Formula; Space group; Functional; Remark; Enthalpy of mixing ΔH_mix from the R3 end members CsYIn₂Br₆ and CsYIn₂I₆ [meV/atom]
triclinic CsYIn₂I₄Br₂; P1, no. 1; HSE06; doubtful: it includes the strain energy of another functional's geometry; -2.454